Calculated properties

Task: estimate the ωB97X-D3(BJ) result for gaseous MoO2Cl2(AsH3) (name: (arsine)dichlorodioxomolybdenum).
Answer: Cl–Mo–Cl angle 128 deg, minimum bond angle θ(Cl–Mo–O) 99 deg, maximum Cl–Mo–O valence angle 111 deg and O–Mo–O angle 106 deg